Calculated properties

| Formula | Symmetry | System | Theory | Remark | Result |
|---|---|---|---|---|---|
| bare Mo(110) surface | - | MoO2Cl2 adsorbed on a full inhibitor layer of methoxytrimethylsilane (bound by SiMe3(OMe) → SiC4H11O* + ½ H2; 2.6 per nm²), 1.54 nm² cell | optB88-vdW//r²SCAN+rVV10 | not checked against measurements | molecular ΔE<sub>ads</sub> (negative for binding) -4.17 eV |
| zinc-blende SiGe | F-43m | Co on Si's site, an ordered alloy, net spin 1 μB at charge 0 and 2 μB at charge -1 | HISS | may be a broken-symmetry spin state; the carrier changes its orbital on the way; such barriers missed their lab check, and real ones can be far lower | ΔE<sub>b</sub> for e⁻ capture (Marcus), initial charge state 0 1.68 eV; hole capture barrier from Marcus theory (initial charge state -1) 0.19 eV |
| GaN (gallium nitride) | - | N–N complex (N<sub>i</sub>–N<sub>i</sub>), charge 0 | r2SCAN | such values missed their lab check | initial-state N 1s BE shift vs. pristine bulk (one atom at 0.6 Å from the defect center, lower-valued of 2 distinct environments there) 0.49 eV; N 1s BE(defective) − BE(pristine), initial state only, single atom, higher-valued of 2 kinds of site at 0.6 Å from the defect centre 3.21 eV; N 1s XPS binding energy shift from the pristine host (initial-state approximation, one atom 1.7 Å away from the defect center) 0.23 eV; N 1s XPS binding energy shift from the pristine host (initial-state approximation, one atom 2.5 Å away from the defect center) -0.51 eV; initial-state N 1s BE shift vs. pristine bulk (one atom at 2.6 Å from the defect center, lower-valued of 2 distinct environments there) -0.36 eV; N 1s BE(defective) − BE(pristine), initial state only, single atom, higher-valued of 2 kinds of site at 2.6 Å from the defect centre 0.13 eV |
| RuAl | Pm-3m | Ga on Ru's site at the antiphase boundary on (112), with a shift of 1/2[11-1], after sliding sideways from the ideal structure | PBEsol on r²SCAN geometries | not checked against measurements | ΔE<sub>seg</sub> (site adjacent to the fault plane, nearest position, negative = segregation favored) -0.600 eV |
| gas-phase ion-pair formation e⁻ + GaCl3(NMe3) → GaCl2(NMe3)⁺ + Cl⁻ + e⁻ | - | - | r²SCAN-D4//ωB97X-D3(BJ) | not checked against measurements | 0 K thermochemical limit for the reaction 7.31 eV |
| m-zirconia | - | Ca–H complex (Ca<sub>Zr</sub>–H<sub>i</sub>), charge -1, C1 symmetry | HSE06 at r²SCAN's lattice | - | H–O bond length at the defect 0.983 angstrom; d(H···O) from the defect H to the closest acceptor it faces 1.787 angstrom |
| Rh2Si | Pnma | r2SCAN structure, axes b < a < c | r²SCAN with spin–orbit coupling + Boltzmann transport with a constant mean free path | the same calculation in r2SCAN missed its lab check | single-band carrier concentration at 295 K from the absolute value of the mean R<sub>H</sub> 3.80 ×10²² cm⁻³; Hall mobility per nanometre of carrier mean free path (T = 295 K) 1.10 cm² V⁻¹ s⁻¹ |
| amorphous HfO2 with 6.7 OH per nm² | - | F atom (bonded to 2 Hf of the surface) of reacted XeF2 (split into Xe (with no bond to the surface) and 2 × F (on Hf)), coverage 0.84 per nm² | r²SCAN ΔSCF on r²SCAN+rVV10 geometries | not checked against measurements; one small patch, and a learned potential made the glass; other products may be lower | F 1s core-level shift (CLS) from the line of F bound to Xe in gas-phase XeF<sub>2</sub> -2.37 eV; initial-state contribution to the fluorine 1s chemical shift from fluorine bonded to xenon in XeF<sub>2</sub> vapour -1.31 eV; electronic relaxation part of the fluorine 1s XPS shift, referenced to F attached to Xe in XeF<sub>2</sub> vapour -1.06 eV |
| Ti(CH3CH(CH3)O)3 adsorbed on Si/Ti-terminated Ti5Si3(0001) | - | - | rev-vdW-DF2 | the program warned about an electronic state | Bader charge on the adsorbate (net) -0.43 e; change in work function due to adsorption of one adsorbate per 1.44 nm² -1.17 eV; highest harmonic vibrational frequency of the adsorbate 3023 cm^-1 |
| LaF<sub>3</sub> surface with (0001) orientation | - | reaction LaBr* + F* + HBr(g) → LaBr2* + HF(g) at a top La atom (originally bonded to 9 F), 1.33 nm² cell | RPBE//r²SCAN+rVV10 | not checked against measurements | ligand uptake energy (negative = exothermic) 0.06 eV |
| gaseous WF5 | - | - | PBE0-D3(BJ) | - | molecular dipole moment 0.73 D; energy of the highest occupied molecular orbital -6.92 eV; calculated HOMO-LUMO separation 3.11 eV; zero-point vibrational energy (ZPVE) 27.9 kJ mol⁻¹; molar entropy under standard conditions of pressure, 298 K 373 J/(mol K); strongest IR band position (harmonic) 663 cm^-1 |
| bare amorphous InGaZnO4 | - | C atom (bonded to 3 H and C; C-C 1.51 Å) of intact adsorbed AlMe2(OiPr), coverage 0.86 per nm² | PBEsol ΔSCF on r²SCAN+rVV10 geometries | not checked against measurements; one small patch, and a learned potential made the glass | C 1s binding energy shift relative to C bonded to 3 H and C in gas-phase AlMe2(OiPr) 0.02 eV |